Computed values

When the (001) surface of B2AsP (I-42d) is calculated with r²SCAN, the surface energy is 2.02 J/m2. We ran r²SCAN+rVV10 on a (10-13) slab of ArHgXe34 (P-6m2, hexagonal) and found that its surface energy is 0.07 J/m2. When a (001) slab of K3Hf4Ta2N9 (C2/m, monoclinic) is calculated with r²SCAN, the surface energy is 0.37 J/m2. We ran r²SCAN on the (0001) surface of NaY2S3 (P63/mmc) (another cut) and found that its surface energy is 0.65 J/m2. When a (110) slab of half-Heusler MgNiSb (non-spin-polarized) is calculated with r²SCAN+rVV10, the surface energy is 1.27 J/m2. We ran r²SCAN+U on a (001) slab of Cu2Al2O5 (Pna2_1, orthorhombic) and found that its surface energy is 1.34 J/m2. When the (102) surface of LiTa3Os4 (I41/amd) is calculated with r²SCAN, the surface energy is 3.06 J/m2. When a (10-12) slab of α-titanium is calculated with r²SCAN, the surface energy is 2.18 J/m2. Measurements on Ti (P63/mmc) find a mean surface energy of 1.7 J/m².